According to r2SCAN+rVV10 on rev-vdW-DF2 geometries, an ordered monolayer of the carboxylic acid C5H10O2 (R-COOH → RCOO* + H*, R = butyl, H* on a surface anion) on bare tetragonal SrTiO3(001), TiO2-ended (remark: this kind of calculation missed its lab check) has a packing density with the lowest energy per molecule (out of 3.3 and 4.95) of 3.30 molecules/nm².
At the rev-vdW-DF2 level, an ordered monolayer of the sulfonic acid C6H6O3S (R-SO3H → RSO3* + ½ H2, R = phenyl) on (111) face of bare platinum (remark: this kind of calculation missed its lab check; at one density or more, includes a rearrangement of the surface) shows a packing density with the lowest energy per molecule (out of 3.75, 4.28 and 5) of 5.00 molecules/nm².
According to rev-vdW-DF2, an ordered monolayer of the phosphonic acid C6H2F5O3P (R-PO(OH)2 → RPO3H* + H*, R = pentafluorophenyl, H* on a surface anion) on bare monoclinic ZrO₂(-111) substrate (remark: this kind of calculation missed its lab check; at one density or more, protons moved, so the layer isn't quite the equation's product) has a packing density with the lowest energy per molecule (out of 2.25 and 3.38) of 2.25 molecules/nm².
According to BEEF-vdW on rev-vdW-DF2 geometries, an ordered monolayer of the thiol C11H25NS (R-SH → RS* + ½ H2, R = 11-aminoundecyl) on bare Mo(110) (remark: this kind of calculation missed its lab check) has a packing density with the lowest energy per molecule (out of 3.58, 4.09 and 4.77) of 3.58 molecules/nm².